Relaxed structures from a DFT study of Al on Si's site next to Si on Hf's site in HfSiO4 (I41/amd)

They can include metastable forms, forms that only their symmetry keeps from distorting, and reference structures, such as a clean host or a free molecule. Many lattices were held, and may come from another functional. Learned potentials proposed many of the starting structures, and made any amorphous part.

A supercell with the defect (1 Al, 15 Hf, 64 O and 16 Si atoms, charge -2, net moment 1 μB), relaxed in r2SCAN:
96
Lattice="-6.5812 -6.5812 -5.9708 -6.5812 6.5812 5.9708 -6.5812 6.5812 -5.9708" pbc="T T T"
O -13.198 0.344 -10.65
Si -13.155 1.64 -9.714
O -14.355 1.621 -8.586
O -11.936 1.617 -8.609
Hf -9.876 1.643 -8.209
O -9.849 -2.867 -7.801
O -9.879 -0.442 -7.787
O -9.878 3.719 -7.785
O -16.474 3.719 -7.744
O -13.164 3.727 -7.144
Hf -13.167 1.643 -6.752
Si -9.877 -1.659 -6.71
Si -16.468 4.949 -6.701
Si -9.878 4.939 -6.713
O -11.092 1.644 -6.288
O -8.668 1.654 -6.331
O -11.103 -1.665 -5.648
O -8.678 -1.645 -5.629
O -11.096 4.945 -5.645
O -17.687 4.973 -5.628
O -15.25 4.95 -5.628
O -8.665 4.957 -5.639
Hf -6.602 -1.73 -5.257
Si -9.862 1.645 -5.217
Hf -13.163 4.949 -5.222
Hf -6.603 4.97 -5.185
O -13.191 0.426 -4.861
O -6.622 0.42 -4.847
O -13.2 2.869 -4.839
O -6.622 2.859 -4.823
O -13.104 7.015 -4.789
O -6.604 -3.616 -4.607
O -9.827 0.413 -4.177
O -9.835 2.879 -4.175
O -16.431 7.015 -4.125
O -9.864 6.963 -4.052
Si -13.09 1.642 -3.797
Si -6.637 1.625 -3.766
Hf -9.859 -1.656 -3.705
Hf -16.45 4.95 -3.727
Hf -9.883 4.946 -3.701
Si -13.139 8.241 -3.729
O -7.81 -1.585 -3.29
O -5.352 -1.588 -3.288
O -11.965 4.9 -3.317
O -7.801 4.879 -3.297
O -5.358 4.88 -3.296
O -14.381 4.959 -3.334
O -11.844 1.611 -2.828
O -14.315 1.581 -2.689
O -5.389 1.633 -2.727
O -14.371 8.26 -2.671
O -7.806 1.635 -2.643
O -11.947 8.266 -2.633
Hf -3.364 1.637 -2.265
Hf -9.854 8.228 -2.265
Si -6.584 -1.633 -2.244
Hf -9.912 1.642 -2.188
Si -13.18 4.933 -2.227
Si -6.583 4.914 -2.236
O -9.855 -0.441 -1.822
O -3.285 -0.446 -1.845
O -9.86 3.729 -1.822
O -9.89 6.152 -1.772
O -6.581 3.712 -1.153
O -6.582 6.132 -1.171
O -13.153 6.201 -1.211
O -6.582 -0.436 -1.143
Si -13.618 1.376 -1.079
O -13.249 3.761 -1.138
O -13.158 10.371 -1.15
Hf -6.548 1.639 -0.766
Hf -13.164 8.235 -0.753
Si -9.882 4.922 -0.73
O -2.007 1.536 -0.488
O -4.506 1.652 -0.454
O -10.971 1.619 -0.38
O -8.553 1.651 -0.254
O -11.1 8.24 -0.313
O -8.659 8.227 -0.332
O -8.659 4.912 0.336
O -11.087 4.924 0.351
Si -9.842 1.64 0.736
Al -3.248 1.633 0.737
Hf -6.582 4.929 0.737
Si -9.872 8.228 0.736
O -6.521 2.875 1.172
O -9.871 2.85 1.841
O -9.864 7.011 1.813
O -9.855 9.442 1.82
O -3.249 2.903 1.904
Hf -9.897 4.919 2.236
O -7.811 4.928 2.637
O -5.382 5.004 2.671
Si -6.612 4.972 3.721
O -6.73 6.235 4.77

A supercell with the defect (1 Al, 15 Hf, 64 O and 16 Si atoms, charge -2, net moment 1 μB), relaxed in HSE06:
96
Lattice="-6.5812 -6.5812 -5.9708 -6.5812 6.5812 5.9708 -6.5812 6.5812 -5.9708" pbc="T T T"
O -13.201 0.346 -10.65
Si -13.157 1.64 -9.712
O -14.354 1.621 -8.581
O -11.939 1.617 -8.606
Hf -9.876 1.643 -8.208
O -9.85 -2.865 -7.803
O -9.879 -0.446 -7.789
O -9.877 3.721 -7.786
O -16.473 3.723 -7.745
O -13.163 3.73 -7.139
Hf -13.168 1.643 -6.752
Si -9.877 -1.661 -6.71
Si -16.468 4.949 -6.7
Si -9.878 4.939 -6.714
O -11.089 1.644 -6.292
O -8.671 1.654 -6.331
O -11.1 -1.668 -5.647
O -8.681 -1.65 -5.628
O -15.252 4.95 -5.625
O -11.093 4.947 -5.644
O -17.684 4.972 -5.625
O -8.667 4.96 -5.638
Hf -6.602 -1.737 -5.26
Si -9.863 1.646 -5.217
Hf -13.161 4.949 -5.221
Hf -6.603 4.971 -5.18
O -13.185 0.428 -4.864
O -6.621 0.423 -4.848
O -13.194 2.867 -4.84
O -6.622 2.858 -4.823
O -13.105 7.018 -4.79
O -6.609 -3.617 -4.605
O -9.831 0.414 -4.176
O -9.838 2.878 -4.175
O -16.429 7.018 -4.121
O -9.865 6.966 -4.047
Si -13.086 1.64 -3.797
Si -6.64 1.624 -3.766
Hf -9.857 -1.657 -3.704
Hf -9.883 4.948 -3.7
Hf -16.448 4.95 -3.726
Si -13.14 8.242 -3.729
O -7.809 -1.587 -3.289
O -5.354 -1.592 -3.289
O -11.966 4.907 -3.32
O -7.798 4.882 -3.298
O -5.36 4.883 -3.298
O -14.378 4.96 -3.336
O -11.845 1.608 -2.824
O -14.312 1.578 -2.691
O -5.394 1.633 -2.725
O -14.369 8.262 -2.669
O -7.805 1.634 -2.642
O -11.95 8.267 -2.632
Hf -3.373 1.636 -2.266
Hf -9.856 8.228 -2.265
Si -6.584 -1.634 -2.244
Hf -9.916 1.642 -2.187
Si -13.178 4.943 -2.228
Si -6.582 4.915 -2.236
O -9.856 -0.443 -1.823
O -3.289 -0.449 -1.848
O -9.86 3.731 -1.824
O -9.889 6.148 -1.773
O -6.579 3.715 -1.152
O -6.581 6.129 -1.168
O -13.153 6.209 -1.213
O -6.579 -0.438 -1.141
Si -13.628 1.361 -1.087
O -13.241 3.778 -1.136
O -13.158 10.375 -1.147
Hf -6.55 1.639 -0.766
Hf -13.164 8.235 -0.751
Si -9.881 4.921 -0.73
O -2.013 1.53 -0.498
O -4.506 1.653 -0.459
O -10.959 1.618 -0.382
O -8.55 1.652 -0.253
O -11.098 8.241 -0.316
O -8.661 8.227 -0.331
O -8.66 4.911 0.338
O -11.084 4.923 0.353
Si -9.836 1.64 0.738
Al -3.251 1.632 0.737
Hf -6.581 4.928 0.736
Si -9.874 8.229 0.736
O -6.523 2.873 1.171
O -9.871 2.848 1.843
O -9.869 7.014 1.815
O -9.858 9.439 1.822
O -3.251 2.9 1.909
Hf -9.899 4.919 2.236
O -7.809 4.928 2.634
O -5.384 5.001 2.669
Si -6.612 4.968 3.718
O -6.73 6.231 4.767

A supercell with the defect (1 Al, 15 Hf, 64 O and 16 Si atoms, charge -2, net moment 1 μB), relaxed in PBEsol:
96
Lattice="-6.5812 -6.5812 -5.9708 -6.5812 6.5812 5.9708 -6.5812 6.5812 -5.9708" pbc="T T T"
O -13.197 0.342 -10.651
Si -13.159 1.642 -9.713
O -14.36 1.625 -8.578
O -11.936 1.624 -8.602
Hf -9.878 1.642 -8.212
O -9.851 -2.865 -7.814
O -9.88 -0.438 -7.797
O -16.473 3.717 -7.755
O -9.879 3.717 -7.797
O -13.164 3.726 -7.137
Hf -13.166 1.643 -6.753
Si -9.878 -1.659 -6.712
Si -16.466 4.949 -6.702
Si -9.878 4.939 -6.714
O -11.092 1.643 -6.303
O -8.664 1.651 -6.336
O -11.103 -1.667 -5.637
O -8.676 -1.647 -5.621
O -15.245 4.95 -5.621
O -11.099 4.945 -5.635
O -17.686 4.97 -5.619
O -8.666 4.952 -5.629
Hf -6.603 -1.719 -5.246
Si -9.864 1.645 -5.218
Hf -13.163 4.946 -5.223
Hf -6.603 4.978 -5.197
O -13.181 0.423 -4.87
O -6.616 0.421 -4.856
O -13.186 2.869 -4.855
O -6.618 2.864 -4.838
O -13.11 7.009 -4.802
O -6.61 -3.613 -4.622
O -9.841 0.413 -4.162
O -9.846 2.877 -4.161
O -16.435 7.013 -4.12
O -9.86 6.964 -4.047
Si -13.094 1.642 -3.798
Si -6.63 1.631 -3.766
Hf -9.865 -1.66 -3.705
Hf -16.454 4.947 -3.729
Hf -9.882 4.949 -3.702
Si -13.142 8.235 -3.73
O -7.812 -1.579 -3.303
O -5.352 -1.587 -3.303
O -14.383 4.946 -3.341
O -11.963 4.889 -3.321
O -7.806 4.876 -3.308
O -5.356 4.88 -3.308
O -11.867 1.617 -2.783
O -14.328 1.6 -2.697
O -5.383 1.636 -2.715
O -14.375 8.249 -2.659
O -7.806 1.638 -2.638
O -11.948 8.252 -2.624
Hf -3.346 1.637 -2.263
Hf -9.855 8.226 -2.265
Si -6.585 -1.632 -2.246
Hf -9.906 1.642 -2.194
Si -13.183 4.908 -2.224
Si -6.584 4.914 -2.24
O -3.285 -0.443 -1.854
O -9.854 -0.438 -1.832
O -9.859 3.724 -1.833
O -9.891 6.152 -1.783
O -6.583 6.135 -1.163
O -13.155 6.171 -1.187
O -6.58 -0.432 -1.136
Si -13.558 1.462 -1.073
O -13.256 3.713 -1.134
O -6.58 3.712 -1.144
O -13.158 10.366 -1.147
Hf -6.542 1.64 -0.767
Hf -13.164 8.233 -0.756
Si -9.883 4.919 -0.731
O -1.991 1.567 -0.503
O -4.5 1.65 -0.459
O -10.993 1.622 -0.392
O -8.563 1.65 -0.276
O -11.101 8.236 -0.328
O -8.655 8.226 -0.341
O -8.658 4.911 0.345
O -11.094 4.916 0.356
Si -9.852 1.64 0.73
Al -3.232 1.636 0.732
Hf -6.582 4.928 0.739
Si -9.873 8.226 0.735
O -6.527 2.872 1.162
O -9.873 2.852 1.846
O -9.866 7.005 1.819
O -9.858 9.445 1.824
O -3.253 2.902 1.914
Hf -9.893 4.92 2.236
O -7.81 4.935 2.628
O -5.38 5.004 2.66
Si -6.61 4.987 3.727
O -6.715 6.246 4.789

A supercell with the defect (1 Al, 15 Hf, 64 O and 16 Si atoms, charge -2, net moment 1 μB), relaxed in RPBE:
96
Lattice="-6.5812 -6.5812 -5.9708 -6.5812 6.5812 5.9708 -6.5812 6.5812 -5.9708" pbc="T T T"
O -13.188 0.338 -10.644
Si -13.155 1.639 -9.719
O -14.362 1.625 -8.593
O -11.932 1.626 -8.613
Hf -9.878 1.643 -8.212
O -9.849 -2.867 -7.804
O -9.882 -0.433 -7.787
O -9.879 3.715 -7.787
O -16.474 3.713 -7.746
O -13.164 3.722 -7.148
Hf -13.166 1.643 -6.755
Si -9.878 -1.658 -6.712
Si -16.466 4.948 -6.702
Si -9.878 4.941 -6.714
O -11.096 1.645 -6.293
O -8.661 1.65 -6.326
O -11.106 -1.667 -5.647
O -8.67 -1.646 -5.634
O -11.103 4.947 -5.646
O -17.688 4.97 -5.629
O -15.24 4.95 -5.631
O -8.662 4.952 -5.639
Hf -6.602 -1.724 -5.248
Si -9.866 1.645 -5.217
Hf -13.163 4.946 -5.223
Hf -6.602 4.98 -5.201
O -13.184 0.42 -4.858
O -6.617 0.415 -4.846
O -13.188 2.872 -4.846
O -6.62 2.865 -4.831
O -13.107 7.005 -4.791
O -6.606 -3.621 -4.63
O -9.846 0.41 -4.171
O -9.849 2.88 -4.17
O -16.439 7.011 -4.131
O -9.859 6.962 -4.062
Si -13.098 1.643 -3.797
Si -6.632 1.631 -3.767
Hf -9.867 -1.659 -3.706
Hf -16.455 4.948 -3.73
Hf -9.882 4.949 -3.703
Si -13.141 8.234 -3.729
O -7.814 -1.581 -3.296
O -5.349 -1.585 -3.295
O -14.387 4.944 -3.331
O -11.959 4.879 -3.309
O -7.81 4.875 -3.298
O -5.352 4.872 -3.297
O -11.876 1.622 -2.779
O -14.333 1.611 -2.702
O -5.38 1.637 -2.725
O -14.377 8.245 -2.668
O -7.812 1.637 -2.647
O -11.944 8.249 -2.631
Hf -3.345 1.64 -2.26
Hf -9.854 8.226 -2.269
Si -6.584 -1.631 -2.246
Hf -9.912 1.643 -2.187
Si -13.183 4.892 -2.223
Si -6.584 4.913 -2.24
O -9.854 -0.433 -1.82
O -3.283 -0.437 -1.842
O -9.857 3.721 -1.822
O -9.892 6.157 -1.774
O -13.257 3.681 -1.151
O -6.583 3.708 -1.151
O -6.58 6.138 -1.174
O -13.154 6.156 -1.193
O -13.157 10.363 -1.158
O -6.582 -0.429 -1.146
Si -13.548 1.491 -1.081
Hf -6.542 1.64 -0.766
Hf -13.164 8.229 -0.755
Si -9.882 4.921 -0.732
O -1.972 1.583 -0.488
O -11.013 1.629 -0.378
O -4.501 1.651 -0.447
O -8.567 1.649 -0.267
O -11.106 8.235 -0.317
O -8.652 8.226 -0.334
O -11.097 4.915 0.345
O -8.654 4.913 0.335
Si -9.86 1.642 0.729
Al -3.223 1.639 0.729
Hf -6.582 4.928 0.741
Si -9.872 8.227 0.735
O -6.525 2.874 1.175
O -9.873 2.856 1.836
O -9.861 7.003 1.809
O -9.856 9.449 1.813
O -3.253 2.907 1.901
Hf -9.891 4.921 2.236
O -7.812 4.935 2.64
O -5.376 5.009 2.671
Si -6.608 4.996 3.732
O -6.706 6.261 4.78
